Calculated properties

Q: What does PET-OMat-S (machine-learned potential) give for the niobium tungsten vanadium silicide NbW₂VSi₅ (space group Cm, monoclinic)?
A: The bulk elastic modulus is 194 GPa.

Task: estimate the PET-MAD-S 1.6 (machine-learned potential) result for YAlN2 (space group R-3m).
Answer: bulk elastic modulus 187 GPa

Task: estimate the MACE-MPA-0 (machine-learned potential) result for Ru₆Rh₇Co intermetallic (space group P3m1, trigonal).
Answer: bulk elastic modulus 304 GPa

Task: estimate the r2SCAN result for Ca3 Se1 Si1 (space group Imma, orthorhombic).
Answer: bulk elastic modulus 35 GPa